First-principles data

crystal  system  method  remark  result
amorphous HfO2 with 6.7×10¹⁴ OH/cm²  tetrakis(dimethylamido)hafnium adsorbed on a full inhibitor layer of (3-aminopropyl)triethoxysilane (bound by APTES + H* → SiC7H18NO2* + C2H6O; 1.7 per nm²), less one molecule per cell,, 1.19 nm² cell  transition-state theory on HSE06-D3(BJ)//r²SCAN+rVV10  not checked against measurements; one patch of a glass that a learned potential made; the reference layer relaxed to a lower form; with estimated vibrations  activation energy for molecular desorption from the Arrhenius equation at 250 °C 1.48 eV; 150 °C rate constant for desorption as the intact molecule, as log10(k/s⁻¹) 4.6; 250 °C rate constant for desorption as the intact molecule, as log10(k/s⁻¹) 8.0; 350 °C rate constant for desorption as the intact molecule, as log10(k/s⁻¹) 10.3
bare W(110) slab  MoO2Br2 adsorbed on a full inhibitor layer of bis(dimethylamino)dimethylsilane (bound by SiMe2(NMe2)2 → SiC4H12N* + C2H6N*; 1.3 per nm²), less one molecule per cell,, 1.48 nm² cell, gas at 10 Pa  transition-state theory on optB88-vdW//r²SCAN+rVV10  not checked against measurements; with estimated vibrations  log10 of the fractional coverage of physisorbed or chemisorbed intact molecules in equilibrium with the gas at 400 °C, not counting reactions 0.0
pristine TiN(100)  reaction Ru(cymene)(chd) → Ru(chd)* + cymene* (Ru(cymene)(chd) = (1,3-cyclohexadiene)(p-cymene)ruthenium) at a full inhibitor layer of aniline (bound by aniline → C6H6N* + ½ H2; 4.5 per nm²), 1.78 nm² cell, gas at 10 Pa  transition-state theory on optB88-vdW//r²SCAN+rVV10  not checked against measurements; a surface atom is drawn up, over an unknown barrier; from a constrained structure, not a true saddle; its electronic state is in doubt; the final products' energy is unknown; with estimated vibrations  log10 of the net turnover frequency in s⁻¹ at 150 °C, neglecting competing reactions -63.7; log10 of the net turnover frequency in s⁻¹ at 250 °C, neglecting competing reactions -52.0; log10 of the net turnover frequency in s⁻¹ at 350 °C, neglecting competing reactions -44.0
amorphous SiO2 with a methylated surface, used as a model of SiOCH, having 2.8 Si-CH3 and 1.4 OH per square nanometer  HCl adsorbed on a full inhibitor layer of acetic acid (bound by AcOH + OH* → C2H3O2* + H2O; 0.7 per nm²), 1.45 nm² cell, gas at 10 Pa  transition-state theory on ωB97M-V//r²SCAN+rVV10  r2SCAN+rVV10 missed its lab check on layers' densities and losses; one patch of a glass that a learned potential made; the slab may have a lower form  log10 of the fractional coverage of physisorbed or chemisorbed intact molecules in equilibrium with the gas at 250 °C, not counting reactions -7.4